DFT results

crystal & system & method & remark & result \\
\hline
otherwise H-covered GaN(0001) & reaction GaCl(g) + NH2* → NH(GaHCl)* (insertion in a surface bond) at a surface Ga atom, H on three top atoms in four, a neighbouring Ga bears H, 1.05 nm² cell & transition-state theory on rev-vdW-DF2//r2SCAN+rVV10 & not checked against measurements; the surface rearranged as it relaxed & log10 of the number of barrier crossings per second per free site from the gas at 1 Torr, 700 °C -3.5; log10 of the number of barrier crossings per second per free site from the gas at 1 Torr, 900 °C -2.4; log10 of the number of barrier crossings per second per free site from the gas at 1 Torr, 1100 °C -1.6; log10 k_ads→TS (k in s⁻¹) at 700 °C -0.9; log10 k_ads→TS (k in s⁻¹) at 900 °C 1.5; log10 k_ads→TS (k in s⁻¹) at 1100 °C 3.2 \\
2D NbOBr₂ (monolayer, NbOI₂ prototype) & ε_biaxial = -4%, optimised from a polar initial guess & r2SCAN+rVV10 & this method missed its lab check; it has no polar well & polar displacement of the metals along the metal-oxygen chain axis 0.000 Å \\